DFT results

Crystal	Space group	Functional	Result
Rb3BeH5	I4/mcm	DFT-r2SCAN	VB1–VB2 splitting 1.01 eV
Ca3Pd4In7	C2/m	DFT-r2SCAN	Im ε<sub>inter</sub> at ħω = 3 eV 6.6; Im ε<sub>inter</sub> at ħω = 5 eV 4.9
Hg<sub>2</sub>Tl<sub>6</sub>Te<sub>3</sub>	P-1	r2SCAN+rVV10	E<sub>f</sub> -0.2 eV per atom
GaGeBr<sub>5</sub>	Cc	r2SCAN+rVV10 shifted to the HSE06 gap	refractive index (589 nm, 58° from c) 2.08; refractive index for 589 nm light polarised parallel to the b-axis 2.12; n (λ = 589 nm, E at 31° to a) 2.18
CuPuGeTe<sub>3</sub>	P2<sub>1</sub>/m	r2SCAN+rVV10	VBM-referenced center of mass of the occupied Ge 4s partial DOS -7.19 eV; number of 4p electrons per germanium atom in filled states 2.1; number of 5s electrons per tellurium atom in filled states 1.7; VBM-referenced center of mass of the occupied Te 5s partial DOS -11.32 eV; number of 5p electrons per tellurium atom in filled states 4.3; VBM-referenced center of mass of the occupied Te 5p partial DOS -2.83 eV
Li<sub>2</sub>Mg<sub>2</sub>(SO<sub>4</sub>)<sub>3</sub>	Pbcn	DFT-r2SCAN	VB1–VB2 splitting 0.00 eV
BaAu<sub>11</sub>Ga	C2/m	DFT-r2SCAN	perceptual lightness L* 83; CIELAB a* 3; CIELAB b* 13; CIELAB chroma 13
Fr3MnH6	Fm-3m	DFT-r2SCAN	E<sub>f</sub> -0.1 eV per atom